Simulation summary

Task: estimate the HSE result for Co2Mg4GeO8 (I4/mmm).
Answer: calculated direct gap E_g^dir 4.45 eV and density 4.63 g/cc

Task: estimate the HSE result for AlKH2 (Cmcm).
Answer: calculated direct gap E_g^dir 1.77 eV, density 1.44 g/cc and energy relative to competing phases -1 meV atom⁻¹

Task: estimate the HSE result for TiCuKSe3 (Cmc21).
Answer: calculated direct gap E_g^dir 1.31 eV

Task: estimate the HSE result for BiTlOF2 (P21/m).
Answer: calculated direct gap E_g^dir 4.54 eV